Calculated properties

Compound  Symmetry  System  Method  Remark  Result
cubic MgZn₃Se₄  P-43m, No. 215  B interstitial defect, ordered alloy, under the most favorable growth conditions for the defect, Δμ_B = 0 eV relative to the elemental phase  r2SCAN with HSE06 band edges  a lower state may be missing; an unsure finite-size correction; not checked against measurements  defect formation energy at the valence band maximum (q = +3) 0.52 eV
C  Fd-3m  interstitial B at the 30° Shockley partial, Burgers vector 1/6⟨112⟩, line along ⟨110⟩, glide plane (111), core structure: glide set, with its core atoms paired along the line, one defect per 10.1 Å of line  HSE06 on r2SCAN geometries  not checked against measurements  Fermi level above the bulk VBM at which the defect in the bulk changes between charge states 0 and -1 2.49 eV; Fermi level above the bulk VBM at which the defect in the bulk changes between charge states -1 and -2 5.09 eV
intragranular diffusion of B in bulk Mo  -  -  DFT-PBEsol  the same calculation in r2SCAN missed its lab check  activation energy for interstitial B migration 1.24 eV
hexagonal Ti₅Si₃ (pentatitanium trisilicide)  P6₃/mcm, No. 193  B interstitial defect, preferred site, B with 6 Ti nearest neighbors, B₂H₆ as B source and H₂ as by-product  RPBE on rescaled r2SCAN geometries  not checked against measurements  dissolution energy neglecting zero-point vibrations -0.86 eV; solution energy E_sol with r²SCAN ZPE -1.19 eV
HfZrO₄ (HZO)  Pc, No. 7  C–Sr complex (C_O–Sr_Hf), polar orthorhombic phase, Hf and Zr in alternate (001) planes, charge -1, spin 1/2, on the O site with 2 Hf and 1 Zr at a mean 2.11 Å, about C1 symmetry, nucleus: O with 2 Zr at 2.05 to 2.18 Å and 1 Hf at 2.12 Å, 2.83 Å from the atom with the most spin  DFT-HSE06  -  principal component of A(¹⁷O) with the smallest absolute value -9.16 MHz; intermediate-magnitude principal value of the ¹⁷O hyperfine tensor -9.33 MHz; principal component of A(¹⁷O) with the largest absolute value -20.2 MHz; core correction A1c to the ¹⁷O Fermi-contact hyperfine coupling 2.66 MHz
reaction MoOF₄ + (CH₃)₂NNH₂ → MoO(CH₃N(CH₃)NH)F₃ + HF in the gas phase  -  -  transition-state theory with Eckart tunneling on PBE0-D3(BJ)//ωB97X-D3(BJ)  the same calculation in ωB97M-V missed its lab check on rates; overstated, as the saddle lies below the reactants  log10(k∞/cm³ molecule⁻¹ s⁻¹) at 100 °C -12.1; log10(k∞/cm³ molecule⁻¹ s⁻¹) at 200 °C -12.8; log10(k∞/cm³ molecule⁻¹ s⁻¹) at 300 °C -13.3; log10(k∞/cm³ molecule⁻¹ s⁻¹) at 400 °C -13.5
wurtzite gallium nitride  -  Be–P complex (Be_Ga–P_N), charge 0, Cs symmetry, local vibrational mode: the 5th highest of 6, in a phonon gap  DFT-r2SCAN  its lab check passed, but had no case like this  harmonic vibrational wavenumber 412 1/cm
the aqueous cleavage of the Si-N bond of Si(NHSiH3)2(NH2)-NHSiH3 (a cluster model of silicon nitride) by two HF  -  3 further explicit waters, etchant at 1 mol/L, its parts already together, associative path  r2SCAN-D4/SMD//B3LYP-D4  this method missed its lab check  ΔGPC relative to isolated reactants (T = 25 °C) -96.3 kJ/mol
Rh  Fm-3m  in shear on (001) along [110], other stresses relaxed  DFT-r2SCAN  past the first instability in r2SCAN  volumetric strain at a shear strain of 14% 1.9 %; volumetric strain at a shear strain of 17.5% 2.8 %; volumetric strain at a shear strain of 18.6% 3.0 %; volumetric strain at a shear strain of 21% 3.7 %; volumetric strain at a shear strain of 24.5% 4.6 %
a-In–Ga–Zn–O with cation ratio In:Ga:Zn = 3:2:1  -  H atom (of a hydroxyl; nearest O at 0.973 and 2.18 Å; its O has Ga at 1.96 Å (which has 4 O), In at 2.17 Å (6 O)) at interstitial H (charge -1; as a hydroxyl; nearest metals Ga at 2.5 Å, In at 2.6 Å, Zn at 2.6 Å, Zn at 3.0 Å and In at 3.1 Å)  HSE06 on r2SCAN geometries  such values missed their lab check, which had only other elements; a learned potential made the glass; it may ionize in a larger cell; metals trap two of the electrons, and in HSE06 such forms are almost never as stable as charge +1; includes a lasting rearrangement of the glass  quadrupolar coupling C_Q(²H) 0.281 MHz; quadrupolar asymmetry 0.05
rs-Al₀.₆₇Sc₀.₃₃N with 8.33 cation% Ca and 8.33 cation% Hf  -  σ = 0, single SQS configuration, Al₂₄Sc₁₆Hf₄Ca₄N₄₈  HSE06 on r2SCAN+rVV10 geometries  the same calculation in r2SCAN+rVV10 missed its lab check  energy above the wurtzite phase 65.5 meV per formula unit
reaction MoCp2* → Mo(Cp)* + (Cp)* on Si-terminated Mo5Si3(110)  -  -  r2SCAN+rVV10//rev-vdW-DF2  the same calculation in rev-vdW-DF2 missed its lab check; the barrier may be far too high, as the path may not begin at the reactant's lowest pose; the saddle is mainly another motion than the bond's breaking  activation barrier relative to the adsorbed reactant 1.12 eV
gaseous CoCp(CO)(CNMe)  -  name: carbonyl(cyclopentadienyl)(methyl isocyanide)cobalt  ωB97M-V without VV10//ωB97X-D3(BJ)  not checked against measurements  mean static electronic polarizability volume α′ 19.6 Å^3
amorphous Ta₂O₅ surface with OH at an areal density of 4.7 nm⁻²  -  surface O atom (bonded to 2 H and Ta; donating an H bond to O; 2.0 Å below the adsorbate-free surface's top heavy atom) beside reacted SiCl4 (split into Cl3Si (on O) and Cl (with no bond to the surface)), surface coverage 0.79 nm⁻²  r2SCAN on r2SCAN+rVV10 geometries  one small patch, and a learned potential made the glass; the surface is metastable, as it has a lower form; other products may be lower  initial-state Bader charge of O (no core hole) -1.28 e; Bader charge on O in the core-hole state, including the charge of the hole -0.85 e
hydroxylated rutile SnO2(110), with 4.7 terminal OH and 4.7 bridging OH per nm²  -  reaction O-Ga(NMe2)2* + H2O → O-Ga(NMe2)(OH)* + HNMe2 (co-reactant's ligand exchange; following O-H* + Ga(NMe2)3 → O-Ga(NMe2)2* + HNMe2; the grafted Ga is bonded to one O and one OH of the surface), 1.29 nm² cell  RPBE//r2SCAN+rVV10  r2SCAN+rVV10 missed its lab check on barriers; a barrierless path may exist; sensitive to the slab's thickness; the reference surface relaxed to a lower form; the starting surface has a lower form; the surface rearranged as it relaxed  barrier for the back reaction of the adsorbed products 0.97 eV
reaction HCl* → Cl* + H* on Ni/Si-terminated NiSi(111) precovered with 6.9 Cl per nm²  -  1.16 nm² surface supercell  rev-vdW-DF2  this method missed its lab check on clean surfaces' barriers; the layer rearranges into a higher form than its reference, and a lower one may exist  reverse activation barrier from the separately adsorbed products 1.05 eV
Hf₀.₅Zr₀.₅O₂, tetragonal, S.G. P42/nmc, cation sites 3.12% Mg and 3.12% W  -  σ = 0, single SQS configuration, Hf₁₅Zr₁₅MgWO₆₄  r2SCAN+rVV10  -  mean bond length of tungsten atoms 1.835 angstrom; mean bond length of oxygen atoms 2.122 angstrom
Si–N bond cleavage in the silicon nitride cluster model Si(NH₂)₂(OH)-NH₂ by HF with H₃PO₄ in aqueous solution  -  extra explicit H2O: 3, etchant: 1 mol/L, preassociated, mechanism: associative  ωB97M-V/C-PCM//B3LYP-D4  this method missed its lab check; the change with temperature is unreliable; ωB97M-V's Si-N barriers are far below those from measured etch rates  log10 of the reaction rate per bond in 1/s from the Eyring equation at 80 °C with the preassociated etchant complex at 1 M 4.5; log10 of the reaction rate per bond in 1/s from the Eyring equation at 160 °C with the preassociated etchant complex at 1 M 6.2
wurtzite aluminum nitride  P6₃mc, No. 186  Pd incorporated on the Al sublattice, charge -2, spin 1/2, about Cs symmetry, nucleus: Al with 4 N at 1.82 to 1.92 Å, 3.09 Å from the atom with the most spin  DFT-HSE06  the isotropic part lacks core polarization  ²⁷Al Fermi contact coupling A_iso -5.19 MHz; b(²⁷Al) = (A∥ − A_iso)/2 0.53 MHz
gallium zinc oxide (amorphous, 2 Ga per 1 Zn)  -  O atom (bonded to 2 Ga and 1 Zn; 3.20 Å from the defect) at an O vacancy holding one H (charge +1; as H on metal; the missing O was bonded to 2 Ga and 1 Zn; nearest metals Zn at 1.9 Å, Ga at 2.0 Å, Ga at 2.5 Å, Ga at 3.1 Å and Ga at 3.2 Å)  LAK on r2SCAN geometries  such values missed their lab check; a learned potential made the glass; the sign means little, as η is near 1  ¹⁷O quadrupolar coupling constant C_Q 4.80 MHz
gaseous B2Br4  -  name: diboron tetrabromide  binary-encounter-Bethe (BEB) theory on G0W0 levels//ωB97X-D3(BJ)  not checked against measurements  incident electron energy at maximum ionization cross section 62 eV
α-quartz silica  P3₂21, No. 154  Ga–Ga complex (Ga_Si–Ga_Si), minimum-energy configuration at every charge state  DFT-HSE06  the pair may not be bound; not checked against measurements  ΔV_rel (q = -2, EF = EV) 16.6 Å^3; relaxation volume in charge state -2 with the Fermi level at the conduction band minimum -17.1 Å^3; ∂E^f/∂ε_biax, (001) plane, tensile ε > 0, q = -2, EF = VBM -77 meV/%; strain sensitivity of the defect formation energy under [100] uniaxial tensile stress, signed minimum over orientations (q = -2, Fermi level at VBM) -51 meV/%; upper limit over orientations of the formation energy vs. tensile strain slope, uniaxial stress along [100], charge -2, Fermi energy at the valence band edge -28 meV/%
Zr on Ru's site in amorphous Ru70Ta30  -  mean over sites  DFT-r2SCAN  not checked against measurements; a learned potential made the glass; some hops differ from the host atom's; only 2 sites gave a value; sites were chosen for an easy hop of the host's atom  dopant–vacancy pair binding energy, adjacent Ru vacancy, positive if attractive 0.96 eV
cubic scandia  -  Al–vacancy complex (Al_Sc–V_O), minimum-energy configuration at every charge state  DFT-HSE06  not checked against measurements  relaxation volume ΔV_rel of the 0 charge state -7.6 Å^3; minimum dE_f/dε over defect orientations for biaxial tensile strain in the (001) plane, charge state 0 83 meV/%; (dE_f/dε_∥)_max over orientations, (001) biaxial strain, tension positive, q = 0 114 meV/%; strain sensitivity of the defect formation energy under [110] uniaxial tensile stress, signed minimum over orientations (q = 0) 25 meV/%; strain sensitivity of the defect formation energy under [110] uniaxial tensile stress, signed maximum over orientations (q = 0) 57 meV/%
amorphous In-Ga oxide (In:Ga = 3:1)  -  In atom (neighbours O at 2.03, 2.05, 2.15 and 2.21 Å; nearest metal Ga at 3.12 Å; 2.26 Å from the defect) at an O vacancy (charge +1; the missing O was bonded to 2 In and 1 Ga; nearest metals Ga at 1.7 Å, In at 2.3 Å, In at 2.4 Å, In at 3.1 Å and Ga at 3.5 Å)  HSE06 on r2SCAN geometries  a learned potential made the glass; this form is never the stable one in HSE06  s contribution to the local spin moment in the PAW sphere 0.002 electrons; atomic p spin population (PAW sphere) 0.004 electrons; d-projected spin population within the atomic PAW sphere 0.008 electrons
4H-silicon carbide  -  Si–O complex (Si_C–Oᵢ), k configuration on the C sublattice, M(q = +3) = 1 μ_B, M(q = +2) = 0 μ_B  DFT-HSE06  one charge is never the lowest (negative U); such energies were too low in their lab check  vertical transition energy for radiative electron capture, initial charge state +3 2.51 eV; vertical excitation energy from the VBM to the defect level, initial charge state +3 0.63 eV
amorphous In-Ga-Zn oxide (In:Ga:Zn = 2:1:1)  -  In atom (neighbours O at 2.03, 2.07, 2.12, 2.15 and 2.16 Å; nearest metal In at 3.14 Å; 4.92 Å from the defect) at an O vacancy with one H 3.2 Å away (charge 0; as H on metal; the missing O was bonded to 2 Ga and 1 Zn; the metals nearest to the vacant site are Ga at 1.8 Å, In at 1.9 Å, Zn at 1.9 Å, Ga at 3.2 Å and Ga at 3.3 Å)  DFT-r2SCAN  not checked against measurements; a learned potential made the glass; this method's Ga and In couplings were 30 to 70% too small in two measured radicals; the isotropic part lacks core polarization; this form is never the stable one in HSE06  Fermi contact term for ¹¹⁵In 101 MHz; principal hyperfine parameter Aii of ¹¹⁵In (smallest in magnitude) 99.0 MHz; intermediate-magnitude principal value of the ¹¹⁵In hyperfine tensor 99.0 MHz; A_max(¹¹⁵In) (hyperfine principal value of largest magnitude) 105 MHz
diamond cubic Si  Fd-3m  Pt on Si's site next to Sn on Si's site, charge -1, spin 1/2, about C1 symmetry, nucleus: Si with 4 Si at 2.35 to 2.37 Å, 3.86 Å from the atom with the most spin  DD-PBE0 on HSE06 geometries  sensitive to the k-mesh  site spin magnetisation (Voronoi-cell integration) 0.037 electrons
gas-phase dissociative ionization e⁻ + GaCl3(SMe2) → GaCl3 + Me2S⁺ + 2 e⁻  -  -  CCSD(T)//ωB97X-D3(BJ)  not checked against measurements  thermochemical onset at 0 K 9.80 eV
amorphous Al₃O₃N network  -  reaction Al-O + NH3 → Al-NH2 + H-O of one molecule with one Al-O bond, at one 1.98 Å bond picked as typical, with the attacked Al bonded to 3 O and 2 N, and the leaving O to 3 Al at angles of 88° and 123° to the bond, before the molecule comes  r2SCAN+rVV10  a learned potential made the glass  Bader charge on Al at the site of attack 2.47 e; net atomic charge of the leaving O from Bader analysis -1.69 e
Sc-doped polar orthorhombic HfO₂ (Pca2₁) with Sc on 12.5% of cation sites and charge-compensating vacancies on 3.12% of O sites  -  in-plane lattice fixed to the polar phase's (001) plane at -2% biaxial strain, most stable orientation of this phase, one Hf₂₈Sc₄O₆₂ special quasirandom structure  DFT-r2SCAN  not checked against measurements  pseudocubic short-axis length 4.940 angstrom; intermediate axis length of the pseudocubic unit cell 5.116 angstrom; largest of the three pseudocubic cell lengths 5.248 angstrom
MoF₅* → MoF₄* + F* on Cl-precovered, Si-terminated tetragonal MoSi₂(112) (6.5 Cl/nm²)  -  1.24 nm² surface supercell  RPBE//rev-vdW-DF2  the surface itself rearranges; the layer rearranges into a higher form than its reference, and a lower one may exist; may include a further rebuilding of the surface  activation barrier relative to the adsorbed reactant 1.35 eV; transition-state energy relative to the gas-phase reactant 1.29 eV